DFT results

With r2SCAN+rVV10, we obtain for V6Na3N11 (P4bm) a directionally averaged hole effective mass (harmonic mean) of 1.621 m_e.